Calculated properties

At the DFT (r2SCAN) level, tetragonal Cu2ZnTiS4 (copper zinc titanium sulfide) in I-42m (remark: without LO-TO splitting) shows a highest phonon wavenumber at q = 0 (without LO–TO splitting) of 411 1/cm.

At the hybrid DFT (HSE06) level, the Sr 3d5/2 core level of Sr4Hf3O10 in I4/mmm shows an electron binding energy with the valence band edge Ev taken as zero of 130.36 eV.

At the HSE06 with spin–orbit coupling level, electrons in CsCO2N5 in C2/c (remark: The electrons are so heavy that they may hop rather than move in bands, which the calculation assumes) shows a Seebeck coefficient α for a doping density of 1e+18/cm³ at room temperature of -780 μV K⁻¹, a Seebeck coefficient α for a doping density of 1e+19/cm³ at room temperature of -582 μV K⁻¹, a Seebeck coefficient α for a doping density of 1e+20/cm³ at room temperature of -384 μV K⁻¹ and a Seebeck coefficient α for a doping density of 1e+21/cm³ at room temperature of -193 μV K⁻¹.

At the r²SCAN with spin–orbit coupling level, hexagonal Sc-Ag-Sn compound ScAgSn in P-62m (remark: The undoped crystal's own electrons and holes change the coefficient by 10 μV/K or more up to 10²¹ per cm³ at 300 K, up to 10²¹ at 600 K and up to 10²¹ at 900 K, and the second set's often at heavier doping and lower temperature too. Those values, of which some even have their sign reversed, hang on the overlap, and on giving electrons and holes the same relaxation time. r2SCAN can close a real gap. HSE06 gives these bands no gap) shows an intrinsic Seebeck coefficient at room temperature of -10 μV K⁻¹, an intrinsic Seebeck coefficient at 600 K of -6 μV K⁻¹ and an intrinsic Seebeck coefficient at 900 K of 8 μV K⁻¹.

At the r²SCAN with spin–orbit coupling level, electron transport in monoclinic ZnC4N2H4I2 in P21/m shows a Seebeck coefficient α for a doping density of 1e+18/cm³ at 600 K of -735 μV K⁻¹, a Seebeck coefficient α for a doping density of 1e+19/cm³ at 600 K of -537 μV K⁻¹, a Seebeck coefficient α for a doping density of 1e+20/cm³ at 600 K of -338 μV K⁻¹ and a Seebeck coefficient α for a doping density of 1e+21/cm³ at 600 K of -138 μV K⁻¹.

According to r²SCAN+rVV10 and r²SCAN, BaSeS3 in Pnma has a frequency of the strongest IR mode of 352 1/cm, a band strength A of the most intense IR absorption of 326 km/mol, a sum of infrared (IR) band intensities of 1186 km/mol and a wavenumber of the highest-lying longitudinal polar phonon of 388 1/cm.

At the r²SCAN+rVV10 level, tetragonal Sr4SnTe5 (strontium tin telluride) in I4 (T = 300 K) shows a wavenumber below which modes carry 50% of the heat in a polycrystal with 100 nm grains of 50 1/cm and a wavenumber below which modes carry 90% of the heat in a polycrystal with 100 nm grains of 98 1/cm.

According to HSE06 with spin–orbit coupling, holes in tetragonal CuNa5O2S in P4/mmm has a Seebeck coefficient α for a doping density of 1e+18/cm³ at 600 K of 766 μV K⁻¹, a Seebeck coefficient α for a doping density of 1e+19/cm³ at 600 K of 568 μV K⁻¹, a Seebeck coefficient α for a doping density of 1e+20/cm³ at 600 K of 372 μV K⁻¹ and a Seebeck coefficient α for a doping density of 1e+21/cm³ at 600 K of 187 μV K⁻¹.

According to r²SCAN+rVV10, Sc2Se3 in P21/m (at 300 K) has a single-grain lattice thermal conductivity κl (a axis, 100 nm grain) of 1.8 W m⁻¹ K⁻¹, an intragrain lattice thermal conductivity along b for a grain size of 100 nm of 4.3 W m⁻¹ K⁻¹ and a lattice thermal conductivity κL of an individual 100 nm crystallite along the c axis of 1.6 W m⁻¹ K⁻¹.

According to r²SCAN and r²SCAN+rVV10, hexagonal InTe (indium telluride) in P63/mmc has a static dielectric constant of 10.4.

At the DFT (r2SCAN) level, monoclinic Ag3BiCd2O6 (silver bismuth cadmium oxide) in C2/m shows a centroid of the Ag-projected phonon DOS of 101 1/cm, a centroid of the Bi-projected phonon DOS of 152 1/cm, a centroid of the Cd-projected phonon DOS of 129 1/cm and a centroid of the O-projected phonon DOS of 403 1/cm.

According to r²SCAN+rVV10, rhombohedral MgZnTe2 (magnesium zinc telluride) in R3m has a V/N of 30.7 Å³/atom.

At the r²SCAN with spin–orbit coupling level, electron transport in orthorhombic AsCuS2 in Pnma (remark: The undoped crystal's own electrons and holes change the coefficient by 10 μV/K or more up to 10¹⁹ per cm³ at 600 K and up to 10²⁰ at 900 K, and the second set's often at heavier doping and lower temperature too. Those values hang on the gap, and on giving electrons and holes the same relaxation time. r2SCAN usually makes a gap too narrow. HSE06 gives these bands a gap of 1.15 eV) shows a highest power factor normalised by the relaxation time at room temperature of 27 ×10¹⁰ W/(m K² s), a highest power factor normalised by the relaxation time at 600 K of 44 ×10¹⁰ W/(m K² s) and a highest power factor normalised by the relaxation time at 900 K of 55 ×10¹⁰ W/(m K² s).

At the DFT (r2SCAN) level, monoclinic Cs2S2O3·H2O in C2/m shows a wavenumber of the highest-lying longitudinal polar phonon of 3535 1/cm.

According to PBEsol with spin–orbit coupling, hexagonal Pt2SnSi2 (platinum tin silicide) in P63/mmc has an electron-phonon coupling parameter λep of 0.36, a proportion of the total e-ph coupling strength λ carried by the three lowest-lying branches of 27 %, a superconducting critical temperature Tc of 0.00 K, a superconducting critical temperature Tc (anisotropic calculation) of 0.12 K, a Sommerfeld constant γ including the electron-phonon factor (1 + λ) of 4.5 mJ/(K² mol of formula units) and a density of states at the Fermi level for both spins of 0.28 per eV per atom.

At the r²SCAN+rVV10 level, ZnAl2Te2Se2 in C2 (remark: without LO-TO splitting) shows a highest phonon wavenumber at q = 0 (without LO–TO splitting) of 358 1/cm.